Calculated properties

Na3HClF (C2/m) was studied in PBEsol, where its ΔHf equals -1.5 eV atom⁻¹.